Compound  Space group  Case  Method  Remark  Result
Ir(111) slab with a p(2×2) array of O adatoms in threefold fcc positions (¼ monolayer)  -  Cl atom (bonded to Ir of the surface) of reacted Cl2 (split into 2 × Cl (on Ir)), adsorption density 0.98 nm⁻²  RPBE ΔSCF on r2SCAN+rVV10 geometries  not checked against measurements; other products may be lower  core-level Cl 2p3/2 binding-energy shift (relative to Cl bonded to Cl in gaseous Cl2, after adding the adsorbate-free surface's work function) -5.39 eV
a-Si:H supercell of composition H$_{12}$Si$_{108}$ (hydrogen atomic fraction 10%)  -  reaction Si-H + HF → Si-F + H2 of one molecule with one Si-H bond, at one 1.5 Å bond picked for a low product, with the attacked Si bonded to 1 H and 3 Si, and the leaving H to 1 Si, with the molecule beside it, before it reacts  r2SCAN+rVV10  a learned potential made the glass  Bader charge of the attacked Si 0.49 e; Bader charge of the leaving H -0.66 e; Bader charge of the molecule's F -0.80 e; Bader charge of the transferred H 0.71 e
dication [Fe(C$_{2}$H$_{8}$N$_{2}$)(OH)(H$_{2}$O)$_{3}$]²⁺ in water  -  octahedral, sextet, ligand bound by 2 amine N; ligand, in any protonation state: ethylenediamine  ωB97M-V/SMD//B3LYP-D4 with 12 explicit outer waters  -  total intrinsic atomic orbital charge on the outer waters 0.41 e
hydroxylated monoclinic ZrO$_{2}$($\bar{1}$11) with 4.5 bridging OH nm⁻²  -  H2 adsorbed on a full inhibitor layer of butanethiol (bound by BuSH + OH* → C4H9S* + H2O; 3.0 per nm²), surface cell area 1.33 nm²  rev-vdW-DF2//r2SCAN+rVV10  r2SCAN+rVV10 missed its lab check on layers' densities and losses; the reference surface relaxed to a lower form  molecular adsorption energy (negative if bound) -0.06 eV
ordered In$_{0.75}$Al$_{0.25}$As  P$\bar{4}$3m  W in an interstitial position, alloy with an ordered atomic arrangement  HSE06 hybrid DFT  -  distance from the W atom to its nearest neighbour, As (charge +2) 2.51 Å; distance from the W atom to its nearest neighbour, As (charge +1) 2.49 Å
an In vacancy with added H near the interface of amorphous Al2O3 on bixbyite In2O3(001)  -  3.7 Å into the bixbyite In2O3 from interface 1  HSE06 hybrid DFT  one site in one model  net spin moment (charge state -2) 0.00 μB; length of the H atom's shortest bond, to O (charge state -2) 0.973 Å; intrinsic atomic orbital (IAO) charge of the H atom (charge state -2) 0.41 e
clean Mo(110) surface  -  reaction EtSH → C2H5S* + H* (by C-H scission; EtSH = ethanethiol), lateral cell area 1.12 nm², under 10 Pa of gas  transition-state theory on optB88-vdW//r2SCAN+rVV10  r2SCAN+rVV10 missed its lab check on sticking probabilities; assumes that the H is carried off; with estimated vibrations  log10 of the net rate per site in s⁻¹, ignoring competing reactions (150 °C) 4.3; log10 of the net rate per site in s⁻¹, ignoring competing reactions (250 °C) 4.5; log10 of the net rate per site in s⁻¹, ignoring competing reactions (350 °C) 4.4; log10 of the net rate per site in s⁻¹, ignoring competing reactions (450 °C) 4.4
α-AlF$_{3}$(01$\bar{1}$2) at the pentacoordinated surface site  -  reaction Al* + 3 F* + 3 C2H6(g) → Al vacancy + Al(C2H5)3(g) + 3 HF(g) at a top Al atom (originally bonded to 5 F), 1.92 nm² supercell  ωB97M-V//r2SCAN+rVV10  r2SCAN+rVV10 missed its lab check on which materials etch  overall reaction energy per atom removed 11.54 eV
the reaction CH2OH* → HCHO* + H* on Si-terminated Mo3Si(110)  -  -  harmonic transition-state theory on RPBE//rev-vdW-DF2  -  log10 of the forward rate constant in s⁻¹ (200 °C) 5.8; log10 of the forward rate constant in s⁻¹ (300 °C) 7.0; log10 of the forward rate constant in s⁻¹ (400 °C) 7.9; log10 of the backward rate constant in s⁻¹ (300 °C, per site at unit coverages) 7.8
non-crystalline InGaZnO$_{4}$ with 6.9 surface OH groups per square nanometer  -  reaction HfCl4 → HfCl3* + Cl*, surface cell area 1.16 nm²  r2SCAN+rVV10  not checked against measurements; one patch of a glass that a learned potential made; other bonds change too; the slab has a lower form  reaction energy (from the separated reactants to the adsorbed products, with the surface annealed) -3.26 eV
single gas-phase pair of neutral Re atoms  -  most stable electronic state found, E = 0 for the dissociated atoms  scalar-relativistic r2SCAN  not checked against measurements  interaction energy (0.45 Å apart) 7418.6 eV; interaction energy (0.5 Å apart) 5215.6 eV; interaction energy (0.6 Å apart) 2629.4 eV; interaction energy (0.7 Å apart) 1423.9 eV; interaction energy (0.8 Å apart) 805.5 eV; interaction energy (0.9 Å apart) 467.3 eV
model 4 of SiO$_{2}$ on polar 4H-SiC surfaces  -  C atom (bonded to 1 C at 1.65 Å and 3 Si at 1.89 to 1.94 Å; 1.1 Å from the defect's centre; 1.3 Å into the 4H-SiC from the interface at the Si face (0001) of 4H-SiC) at a regular C-C bond with added H (charge +1; 0.2 Å into the 4H-SiC from the interface at the Si face (0001) of 4H-SiC) in a stack  r2SCAN ΔSCF on HSE06 geometries  atoms' shifts narrowly missed their lab check; one small model of the interface; the passivant doesn't stay bonded at the defect  core-level C 1s binding-energy shift (relative to the same atom without the defect) 0.64 eV
Pt-Al compound Pt$_{2}$Al  Pnma  r²SCAN geometry, b < a < c setting  r2SCAN+SOC  -  product ρλ of resistivity and mean free path (constant mean free path, along a) 28.8 ×10⁻¹⁶ Ω m²; product ρλ of resistivity and mean free path (constant mean free path, along b) 15.4 ×10⁻¹⁶ Ω m²; product ρλ of resistivity and mean free path (constant mean free path, along c) 12.6 ×10⁻¹⁶ Ω m²; product ρλ of resistivity and mean free path (constant mean free path, from the conductivity's mean over directions) 16.8 ×10⁻¹⁶ Ω m²
CHC adsorbed on Ni/Si-terminated NiSi(111) precovered with 13.0 Si per nm²  -  1.16 nm² cell  optB88-vdW//rev-vdW-DF2  the same calculation in rev-vdW-DF2 missed its lab check on clean surfaces  formation energy (against CH4(g) and H2(g)) 2.91 eV; change in adsorption energy from the clean surface (positive if weaker) -0.11 eV
the gas-phase dissociative ionization e⁻ + ZnF(NH2) → ZnF⁺ + NH2 + 2 e⁻  -  -  r2SCAN-D4//ωB97X-D3(BJ)  not checked against measurements  thermochemical threshold energy at 0 K 13.01 eV
amorphous In2O3  -  O atom (bonded to 3 In; to 4 In without the defect; 3.65 Å from the defect) at an O vacancy (charge 0; the missing O was bonded to 3 In; nearest metals In at 1.5 Å, In at 2.0 Å, In at 2.3 Å, In at 3.4 Å and In at 3.6 Å)  LAK on r2SCAN geometries  such values missed their lab check; a learned potential made the glass; it may ionize in a larger cell  quadrupole coupling C_Q of ¹⁷O 3.63 MHz
Al_W point defect in suspended monolayer 2H-WS$_{2}$  -  -  HSE06 hybrid DFT  a lower bound, as the guest's own compounds aren't counted; not checked against measurements  formation energy when neutral (W-rich, with Al from fcc Al) 3.28 eV; formation energy when neutral (S-rich, with Al from fcc Al) 0.53 eV
non-crystalline Ta$_{2}$O$_{5}$ with 4.7 surface OH groups per square nanometer  -  reaction Si(nPr)(OMe)3 → Si(nPr)(OMe)2* + OMe* (Si(nPr)(OMe)3 = trimethoxy(propyl)silane), surface cell area 1.27 nm²  r2SCAN+rVV10  one patch of a glass that a learned potential made; the slab has a lower form  Bader charge of the reacting Ta atom at the transition state 3.04 e; Bader charge of the reacting Si atom at the transition state 3.21 e
an isolated pair of neutral H and Co atoms  -  lowest electronic state found, head-on collision, by centre-of-mass energy  scalar-relativistic PBE0  not checked against measurements  distance of closest approach (at 1 eV) 1.033 Å; distance of closest approach (at 3 eV) 0.953 Å; distance of closest approach (at 10 eV) 0.789 Å; distance of closest approach (at 30 eV) 0.608 Å; distance of closest approach (at 100 eV) 0.4223 Å; distance of closest approach (at 300 eV) 0.2817 Å
H-terminated Si(001)-(2×1) under +3.0% in-plane strain  -  neutral Ga atom on Si's site, 2.51 nm² supercell  r2SCAN+rVV10  this method missed its lab check  segregation energy from the ninth atomic layer to the top atomic layer (negative if favourable) 0.35 eV; segregation energy from the ninth atomic layer to the second atomic layer (negative if favourable) 0.11 eV; segregation energy from the ninth atomic layer to the third atomic layer (between the dimer rows) (negative if favourable) -0.13 eV; segregation energy from the ninth atomic layer to the third atomic layer (under a dimer row) (negative if favourable) 0.23 eV; segregation energy from the ninth atomic layer to the fourth atomic layer (between the dimer rows) (negative if favourable) -0.07 eV; segregation energy from the ninth atomic layer to the fourth atomic layer (under a dimer row) (negative if favourable) 0.14 eV
amorphous Al2O3 with 7.2 OH per nm²  -  reaction O-H* + MoO2Cl2 → O-MoO2Cl* + HCl at a full inhibitor layer of CF3C2H4SH (bound by CF3C2H4SH + OH* → C3H4SF3* + H2O; 2.7 per nm²), 1.11 nm² cell  HSE06-D3(BJ)//r2SCAN+rVV10  not checked against measurements; one patch of a glass that a learned potential made; the separated products may be too high; the slab has a lower form  reaction energy (from the separated reactants to the separated products) -0.63 eV
non-crystalline TiO$_{2}$ with 4.1 surface OH groups per square nanometer  -  reaction MoCl5 → MoCl4* + Cl* at a full inhibitor layer of bis(dimethylamino)dimethylsilane (bound by SiMe2(NMe2)2 + H* → SiC4H12N* + C2H7N; 2.0 per nm²), less one molecule per cell,, surface cell area 1.46 nm²  HSE06-D3(BJ)//r2SCAN+rVV10  not checked against measurements; a product has no bond to the surface, and might desorb; one patch of a glass that a learned potential made  reaction energy (from the separated reactants to the adsorbed products) -2.13 eV
the reaction cyclo[C(CH2CH3)(O)CCCHCH]* → CH3CH2C(C)(O)CHCHC* on Rh(211)  -  -  harmonic transition-state theory on optB88-vdW//rev-vdW-DF2  the same calculation in rev-vdW-DF2 missed its lab check on barriers  log10 of the forward rate constant in s⁻¹ (200 °C) 6.8; log10 of the forward rate constant in s⁻¹ (300 °C) 7.9; log10 of the forward rate constant in s⁻¹ (400 °C) 8.7; log10 of the backward rate constant in s⁻¹ (300 °C) 2.6
amorphous Si3N4 with 4.3 NH2 and 4.3 NH per nm²  -  reaction [C5H7O2]* + Ru(EtCp)(dmpd) → dmpd* + [C5H7O2]Ru(EtCp) (Ru(EtCp)(dmpd) = (2,4-dimethylpentadienyl)(ethylcyclopentadienyl)ruthenium) at a full inhibitor layer of acetylacetone (enol) (bound by Hacac + NH2* → C5H7O2* + NH3; 3.4 per nm²), less one molecule per cell,, 1.16 nm² cell, gas at 10 Pa  transition-state theory on optB88-vdW//r2SCAN+rVV10  not checked against measurements; crowded by its periodic images; from a constrained structure, not a true saddle; its edge-sharing tetrahedra may be unusually reactive; one patch of a glass that a learned potential made; the final products' energy is unknown; the slab has a lower form; with estimated vibrations  log10 of the net rate per site in s⁻¹, ignoring competing reactions (150 °C) -71.9; log10 of the net rate per site in s⁻¹, ignoring competing reactions (250 °C) -58.3; log10 of the net rate per site in s⁻¹, ignoring competing reactions (350 °C) -49.0
Ruddlesden-Popper form of Sr$_{2}$TiO$_{4}$  -  (001) film clamped to the lattice of SrMoO3, space group Fmm2, the ideal Ruddlesden-Popper cell's axes a ≤ b  r2SCAN+rVV10  this method missed its lab check; functionals disagree on how polar it is; the cell is polar, so this may be a frozen ferroelectric's response; r2SCAN+rVV10 missed a lab check of how strain shifts anatase's soft mode  soft-mode frequency along a 41 cm-1; soft-mode frequency along b 41 cm-1; soft-mode frequency along c 221 cm-1; soft-mode share of the ionic permittivity along a 0.67; soft-mode share of the ionic permittivity along b 0.67; soft-mode share of the ionic permittivity along c 0.30
gaseous GeMe(OH)3⁺  -  doublet, cation of: trihydroxy(methyl)germane  ωB97X-D3(BJ)  -  Ge-C distance 2.255 Å; Ge-O distance (center to ligand) 1.719 Å; C-Ge-O angle 100 degrees; O-Ge-O angle 117 degrees
the reaction CH2CO* → CH2* + CO* on Ni(111)  -  -  harmonic transition-state theory on optB88-vdW//rev-vdW-DF2  the same calculation in rev-vdW-DF2 missed its lab check on barriers  log10 of the forward rate constant in s⁻¹ (200 °C) 10.2; log10 of the forward rate constant in s⁻¹ (300 °C) 10.7; log10 of the forward rate constant in s⁻¹ (400 °C) 11.1; log10 of the backward rate constant in s⁻¹ (300 °C, per site at unit coverages) 2.1; log10 of the reaction probability per collision from the gas (300 °C) 0.0
wurtzite Al$_{0.83}$Sc$_{0.17}$N alloyed with In at 2.08% of the cation sites  -  cell and ions relaxed to zero stress, one Al$_{39}$Sc$_{8}$InN$_{48}$ SQS cell, single ferroelectric domain  r2SCAN+rVV10  not checked against measurements  piezoelectric constant e33 1.89 C/m²; piezoelectric constant e31 -0.67 C/m²; piezoelectric constant e15 -0.31 C/m²; piezoelectric constant e31,f of a clamped film -1.49 C/m²
free-standing (100) slab of tetragonal (P42/nmc) HfO$_{2}$ with 4 cation layers  -  indices based on a 3.6 × 3.6 × 5.2 Å unit cell, bare surfaces  HSE06 on r2SCAN+rVV10 geometries  not checked against measurements; the film left that phase as it relaxed, and what it became depends on the search; the k-mesh can miss a band edge  ionisation energy (mean of both faces) 6.77 eV; electron affinity (mean of both faces) 1.47 eV; calculated band gap (counting any surface states) 5.29 eV
amorphous MoO$_{3}$, OH coverage 4.1 nm⁻² (native MoOx model)  -  reaction [C2H3O2]* + Hf(NMe2)4 → NMe2* + [C2H3O2]Hf(NMe2)3* (Hf(NMe2)4 = tetrakis(dimethylamido)hafnium) at a full inhibitor layer of acetic acid (bound by AcOH + OH* → C2H3O2* + H2O; 4.1 per nm²), less one molecule per cell,, surface cell area 1.46 nm²  optB88-vdW//r2SCAN+rVV10  not checked against measurements; a structure isn't fully relaxed; one patch of a glass that a learned potential made; the reference layer relaxed to a lower form  reaction energy (from the separated reactants to the adsorbed products) -2.04 eV
A-type lanthanum oxide  -  F substituting for O, lowest-energy configuration for each charge state  HSE06 hybrid DFT  not checked against measurements  change in formation energy at a hydrostatic volume change of -1.5% (charge +1, Fermi level at the valence band top) 32 meV; change in formation energy at a hydrostatic volume change of +1.5% (charge +1, Fermi level at the valence band top) -35 meV; change in formation energy at -2% biaxial strain in the (001) plane (charge +1, Fermi level at the valence band top) 125 meV; change in formation energy at +2% biaxial strain in the (001) plane (charge +1, Fermi level at the valence band top) -13 meV; change in formation energy at -1% strain under uniaxial stress along [100] in the most favourable orientation (charge +1, Fermi level at the valence band top) 42 meV; change in formation energy at +1% strain under uniaxial stress along [100] in the most favourable orientation (charge +1, Fermi level at the valence band top) 10 meV
alpha-quartz SiO2  P3221  B on Si's site next to interstitial H, in its lowest form at each charge  DD-r2SCAN  not checked against measurements  relaxation volume (charge +1, Fermi level at the valence band top) -14.2 Å³; relaxation volume (charge +1, Fermi level at the conduction band bottom) 6.5 Å³